DFT results

DFT-PBE predicts that LaH2Cl (#191) has a shear modulus (VRH average) of 14.39 GPa, an E_Hill of 39.05 GPa, a stiffness matrix element C11 of 91.26 GPa, a stiffness matrix element C12 of 26.34 GPa and a stiffness matrix element C13 of 2.95 GPa.
DFT-PBEsol gives SiGe2Sb4 (P21/m) a ⟨dNN⟩ (Sb site, 3-fold coordination) of 2.710 angstrom.
When BaTiO3 (Pm-3m) is measured, the band gap is 3.41 eV (thermal gap from high-temperature equilibrium conductivity (above 600 C), conductivity minimum vs PO2). HSEsol gives cubic BaTiO3 (#221) a calculated lowest direct bandgap of 3.163 eV.
PET-OMAD-S (machine-learned potential) predicts that GeSi3C3Sn (#156) ((0001)-plane biaxial strain: +3%) has an E(ε) − E(0) of 19.76 meV atom⁻¹ and a direction-averaged in-plane stress σip (positive for tension) of 7.436 GPa.